Simulation summary

According to mBJ, In substituting for Ge in Ge3Si3N8 (P-6) (1 in 6) (remark: doubtful) has a total spin moment per cell of 0.999 μB and a largest local spin magnetic moment μ<sub>spin</sub> of 0.530 μB.
At the vdW-DF-cx level, the (10-10) surface of wurtzite ZnO (P63mc) (5.7 Å film) (remark: doubtful: it includes the strain energy of another functional's geometry) shows a surface energy σ of 1.01 J/m2.
According to GGA-PBEsol, V<sub>2</sub>Ti<sub>2</sub>HfN<sub>5</sub>(001) surface (Immm) (15.0 Å film) has a D(E) averaged from about 0.2 eV below to about 0.2 eV above E<sub>F</sub> of 0.616 states/eV per atom.
According to GGA-PBE, W<sub>3</sub>Fe(110) surface (Fm-3m) (8.7 Å film) has an electron work function of 4.80 eV.
According to GGA-PBEsol, the (10-11) surface of trigonal Te (P3121) (11.6 Å film) has an electron work function of 5.20 eV. Experimentally, Te (P3121) has a work function of 4.8 eV (approximate value).
At the GGA-PBEsol level, Mo2WTaP4 (#38) shows a D(E) averaged from about 0.4 eV below to about 0.4 eV above E<sub>F</sub> of 0.449 states/eV per atom.
According to revPBE, Al<sub>4</sub>P<sub>2</sub>AsSb (R3m) (remark: doubtful: it includes the strain energy of another functional's geometry) has an E<sub>f</sub> of -0.43 eV/atom.
At the mBJ level, ZnCdGeO<sub>4</sub> (Pmma) shows an electron effective mass m* of 0.31 m0.